Within GGA-PBE, NiPtGe$_{2}$ [P4mm] (remark: doubtful: the average over energy may be far from the value at the Fermi level itself, and can even change the other way) is found to have a DOS within ~0.4 eV of E$_{F}$ of 0.265 states/eV per atom. Within GGA-PBEsol, the (1 1 0) surface of thortveitite (scandium pyrosilicate) [C2/m] (15.2 Å slab) is found to have a calculated smallest direct gap of 4.187 eV. A sheet of InAlTe3 [Cm] (1 layer) was studied in PBE+D3(BJ), where its heat of formation equals -0.2 eV atom⁻¹. InTi$_{3}$O$_{6}$ [R3] was studied in HSE, where its magnetic moment per atom equals 0.3 μB per atom. Within HSE, AlScY$_{2}$N$_{4}$ [R3m] is found to have a calculated bandgap energy of 1.3 eV. Within MACE-MPA-0 (machine-learned potential), a sheet of MgGeTi2O6 is found to have a heat of formation of -2.6 eV atom⁻¹. Si substituting for As (site 1 of 2) in Cu6As2P3Br3 [R3] (1 in 4) was studied in GGA-PBE, where its unit-cell parameter a equals 11.71 Å, its c-axis lattice parameter equals 7.793 Å, its average distance from the dopant site to its 4 nearest neighbors equals 2.380 Å and its relative change in volume per atom equals 0.723 %. Within revPBE, a sheet of ordered WS$_{1.5}$Se$_{0.5}$ (remark: doubtful) is found to have a valence band maximum below the vacuum level of 5.2 eV.